Computed values

[LDA] ordered GeS₀.₁₂₅Se₀.₈₇₅ in Cm: hole effective mass mh* harmonically averaged over directions = 0.352 mₑ
[PBEsol] V₃Ta₃B₈ in Cm, (001) in-plane biaxial strain of -1.2%: D(E) averaged from about 0.4 eV below to about 0.4 eV above EF = 0.343 states/eV per atom, ΔE vs. the undeformed cell = 5.675 meV per atom, mean in-plane stress (negative in compression) = -8.093 GPa